Simulation summary

formula	system	functional	remark	result
Si(111):H (1 H per top Si)	etch step (*Si)3SiH + Br(g) → (*Si)3Si• + HBr(g) (Br• taking H), 1.15 nm² cell	r²SCAN+rVV10	without the halogen atom's spin-orbit coupling	ZPE contribution to the overall reaction energy (reactants and products both separated) -0.05 eV
clean (110) surface of Ta	reaction GeH4 → GeH3* + H* (dissociative adsorption), 1.23 nm² cell	r²SCAN+rVV10	other bonds change too	change in zero-point energy from the separated reactants to the product -0.05 eV